DFT results

CaAl2C2 in P-3m1; PET-OMat-S+D3(BJ) (machine-learned potential) (remark: without LO-TO splitting); highest Γ-point phonon frequency: 592 cm^-1
Ga2Ge in C2/m, monoclinic; hybrid DFT (HSE06) (remark: without LO-TO splitting); highest Γ-point phonon frequency: 139 cm^-1
CaPtNiSi2 in I-4m2, tetragonal; PET-OMat-S (machine-learned potential) (remark: without LO-TO splitting); highest Γ-point phonon frequency: 385 cm^-1
Cs2GeF2Cl4 in I4/mmm, tetragonal; r²SCAN+D3(BJ) (remark: without LO-TO splitting); highest Γ-point phonon frequency: 588 cm^-1
cubic CdO2; DFT (r2SCAN) (remark: without LO-TO splitting); highest Γ-point phonon frequency: 873 cm^-1
1T-TiTe2, ε = +1.5% along [1-100], all other strain components zero; rVV10 (remark: without LO-TO splitting); highest Γ-point phonon frequency: 245 cm^-1
SrCaCdAsSb in Cmc2_1, orthorhombic, ε = +2% along [100], all other strain components zero; hybrid DFT (HSE06) (remark: without LO-TO splitting); highest Γ-point phonon frequency: 211 cm^-1
NbFe2In in Fm-3m, +2% biaxial strain in the (110) plane; hybrid DFT (HSE06) (remark: without LO-TO splitting); highest Γ-point phonon frequency: 277 cm^-1
Cu3Zn2Sb in P-3m1, trigonal; SevenNet-l3i5 (machine-learned potential) (remark: without LO-TO splitting); highest Γ-point phonon frequency: 201 cm^-1
Sr2AuP in Fm-3m; DFT-PBEsol (remark: without LO-TO splitting); highest Γ-point phonon frequency: 156 cm^-1
Fr4Au4Se3S in Imm2, orthorhombic, under 3 GPa; DFT (r2SCAN) (remark: without LO-TO splitting); highest Γ-point phonon frequency: 336 cm^-1
V6Mo3ZnSn2 in Immm, orthorhombic; DFT (r2SCAN) (remark: doubtful; without LO-TO splitting); highest Γ-point phonon frequency: 277 cm^-1
CuPS3 in P4_2/mnm, tetragonal, under 8 GPa; DFT (r2SCAN) (remark: without LO-TO splitting); highest Γ-point phonon frequency: 598 cm^-1
WPt2 in Immm, orthorhombic, ε_[100] = -2.25%, uniaxial; BLYP (remark: without LO-TO splitting); highest Γ-point phonon frequency: 166 cm^-1
ZnGaPO in Pca21; DFT-PBEsol (remark: without LO-TO splitting); highest Γ-point phonon frequency: 481 cm^-1
AgCuCl6 in P312, trigonal; SevenNet-l3i5 (machine-learned potential) (remark: without LO-TO splitting); highest Γ-point phonon frequency: 225 cm^-1